Computed values

CrMgSr2N4 (Pmmn) | r²SCAN (remark: has imaginary modes) | softest phonon mode frequency (negative if unstable): -56 1/cm | high-frequency edge of the phonon DOS: 951 1/cm | maximum longitudinal phonon frequency at the Gamma point: 951 1/cm
CaSO4 (P6222) | r²SCAN | elastic constant C11: 110 GPa | elastic constant C12: 38.6 GPa | elastic constant C13: 37.8 GPa | elastic constant C33: 152 GPa | elastic constant C44: 33.8 GPa
NbCu3Se2S2 (Cmm2), T = 600 K | r²SCAN | lattice thermal conductivity: 2.4 W/m·K | isotopically pure lattice thermal conductivity: 2.4 W/m·K | lattice thermal conductivity κ_L for 100 nm grains: 1.6 W/m·K | lattice thermal diffusivity: 1.3 mm²/s | volumetric heat capacity at constant volume: 1.87 MJ/(m³ K) | heat-capacity-weighted anharmonic phonon linewidth as a percentage of frequency: 5.9
MoLi6N4 (P42/nmc), holes | r2SCAN + SOC | Seebeck coefficient at room temperature and a carrier concentration of 1e+18 cm⁻³: 609 uV/K | Seebeck coefficient at room temperature and a carrier concentration of 1e+19 cm⁻³: 412 uV/K | Seebeck coefficient at room temperature and a carrier concentration of 1e+20 cm⁻³: 226 uV/K | Seebeck coefficient at room temperature and a carrier concentration of 1e+21 cm⁻³: 107 uV/K
γ-phosphorus(V) nitride | r²SCAN | specific heat c_v at 298 K: 0.619 kJ/(kg K)
LiSr2BeB3O8 (P21/c) | r²SCAN (remark: without LO-TO splitting) | highest optical phonon frequency at Γ: 1456 1/cm
VTi2O6 (Pnnm) | r2SCAN+U | one-dimensional r.m.s. amplitude of vibration of titanium atoms at 298 K: 0.070 angstrom | one-dimensional r.m.s. amplitude of vibration of vanadium atoms at 298 K: 0.075 angstrom | one-dimensional r.m.s. amplitude of vibration of oxygen atoms at 298 K: 0.073 angstrom
PrTeCl (P4/nmm), at 300 K | r2SCAN+rVV10 | lattice thermal conductivity κ_L in the a direction: 5.0 W/m·K | lattice thermal conductivity along [010]: 5.0 W/m·K | κ_L,c: 3.8 W/m·K
VTiO4 (Cm), T = 300 K | r2SCAN+U | 50% quantile of the κ_L-weighted phonon frequency distribution: 99 1/cm | 90% quantile of the κ_L-weighted phonon frequency distribution: 278 1/cm
delta-ATH, electrons | HSE06 + SOC | Seebeck coefficient at 600 K and a carrier concentration of 1e+18 cm⁻³: -474 uV/K | Seebeck coefficient at 600 K and a carrier concentration of 1e+19 cm⁻³: -279 uV/K | Seebeck coefficient at 600 K and a carrier concentration of 1e+20 cm⁻³: -110 uV/K
HfTi2N4 (Cmcm), electrons | HSE06 + SOC | Seebeck coefficient at room temperature and a carrier concentration of 1e+18 cm⁻³: -10 uV/K | Seebeck coefficient at room temperature and a carrier concentration of 1e+19 cm⁻³: -13 uV/K | Seebeck coefficient at room temperature and a carrier concentration of 1e+20 cm⁻³: -34 uV/K | Seebeck coefficient at room temperature and a carrier concentration of 1e+21 cm⁻³: -16 uV/K
cadmium indium selenide (CdIn2Se4) (P-42m) | r2SCAN and r2SCAN+rVV10 (remark: signs depend on the cell's orientation) | ionic Pockels coefficient r63: -0.95 pm/V | ionic Pockels coefficient r41: -0.53 pm/V